Calculated properties

[HSE06] Ti1 Zn1 (P4/mmm, #123), (101) surface, 13.5 Å film: calculated energy gap = 0.00 eV
[r2SCAN] N2 W1 Zn1 (P63mc, #186), vanadium atom occupying a W lattice site, 1 in 8 (remark: doubtful: two programs disagree under PBEsol): ΔE_sub = -0.64 eV